First-principles data

[r2SCAN+U] Li3Mn2TaO6 (space group Fddd): bulk modulus = 115 GPa
[r2SCAN meta-GGA] triclinic Be6PbGe5P12 (space group P1): bulk modulus = 87 GPa
[r2SCAN meta-GGA] YNi4Ge (space group Cmmm): bulk modulus = 162 GPa
[r2SCAN meta-GGA] monoclinic Nb2Ni5Cu (space group Pm): bulk modulus = 220 GPa
[r2SCAN+U] rhombohedral BaNi3O7 (space group R-3): bulk modulus = 98 GPa
[r2SCAN+rVV10] trigonal La4Ir9B2 (space group P-3m1): bulk modulus = 202 GPa
[r2SCAN+U] tetragonal BaMoO3 (space group P4/mmm): bulk modulus = 173 GPa
[r2SCAN meta-GGA] tetragonal NbRh4Ge (space group P4/mmm): bulk modulus = 251 GPa